formula & space group & system & method & result \\
\hline
D022 NbPd$_3$ & I4/mmm & (110) biaxial strain, ε = -3% & MS0 & density of electronic states g(E) within roughly 0.2 eV on either side of the Fermi level 0.411 states/eV per atom; mean Fermi velocity ⟨v$_F$⟩ 4.797 10⁵ m/s \\
CdMg$_7$S$_6$Se$_2$ & P3m1 & - & DFT (r2SCAN) & average volume per atom 23.8 Å3/atom \\
HfZr$_3$Se$_{12}$ & Cm & uniaxial strain ε = -3% along [010] & DFT (r2SCAN) & m$_e$* 0.41 m_e \\
LiH$_3$O$_2$ & C2/m & +1.5% (001) biaxial strain, out-of-plane dimension fixed & r2SCAN+D4 & theoretical smallest valence-to-conduction band gap at the same k-point 5.678 eV \\
Bi1 Ga1 O6 W1 & P312 & - & DFT (r2SCAN) & B$_0$ 151 GPa \\
ScNbMnFe & P4/nmm & - & PBEsol+DMFT & largest persistent d-electron local moment in the paramagnet 0.469 Bohr magnetons; highest instantaneous on-site magnetic moment of the d electrons 1.927 Bohr magnetons; quasi-particle mass in units of the bare band mass 1.433 \\
Pd6Te & R-3m & - & DFT (r2SCAN) & a-axis lattice constant 4.492 Å; unit-cell parameter c 19.17 Å; calculated density 11.39 g/cm3; mean nearest-neighbour distance 2.671 Å \\
SrMg$_4$O$_5$ & C2/m & - & rigid-ion Morse (force field) & average volume per atom 11.3 Å3/atom \\
TiNi4Zn2Ge & Immm & - & r2SCAN+rVV10 & average volume per atom 12.0 Å3/atom \\
Ta$_2$WS$_2$Se$_4$ & P3m1 & - & RPA@r2SCAN & ΔE$_f$ -0.87 eV per atom \\
In6Al3GaP10 & Pm & -1.5% biaxial strain in the (100) plane & hybrid DFT (HSE06) & average volume per atom 23.0 Å3/atom \\
Zr2Si & I4/mcm & -1.2% uniaxial strain along [110] & CHGNet 0.3.0 (machine-learned potential) & E(ε) − E(0) 0.919 meV/atom; σ$_{uniaxial}$ (tensile > 0) -1.193 GPa \\